First-principles data

At the PBE+D3(BJ) level, Nb₂Mo₂Se₅Te₃ (Pm) (uniaxially strained by -0.8% along [001]) shows a D(E) averaged from about 0.4 eV below to about 0.4 eV above EF of 0.426 states/eV per atom, an elastic strain energy of 0.192 meV/atom and a uniaxial stress (+ tensile, − compressive) of -0.344 GPa.
According to LDA, Cd4SbB3O10 (Cm) has a hole effective mass (harmonic mean over directions) of 2.401 m_e.
At the PBE level, PtNi₇Ge₇Si (Cm) shows a D(E) averaged from about 0.4 eV below to about 0.4 eV above EF of 0.306 states/eV per atom.
According to PBEsol+D3, cubic perovskite AlBiO₃ (under 5 GPa) has an electron effective mass m* of 0.18 m_e.
At the LAK level, Fe₂CoAl (P4/mmm) shows a D(E) averaged from about 0.2 eV below to about 0.2 eV above EF of 0.781 states/eV per atom, a mean magnitude of the group velocity on the Fermi surface of 2.945 10⁵ m/s, a near-EF spin polarization of -64.35 % and a maximum local spin moment of 2.635 μB.
At the PBE level, Cu₂GaAlTe₄ (I4̄) (uniaxially strained by +2.4% along [100]) shows a hole effective mass (harmonic mean over directions) of 0.146 m_e, an elastic strain energy of 2.195 meV/atom and a uniaxial stress (+ tensile, − compressive) of 1.075 GPa.
At the PBE level, Cd₄SSe₂Te (Pm) (uniaxially strained by +0.75% along [010]) shows a cell volume per atom of 30.4 Å³ per atom.
According to MACE-MPA-0 (machine-learned potential), VZr₂N₃ (I4/mmm) has a cell volume per atom of 11.4 Å³ per atom.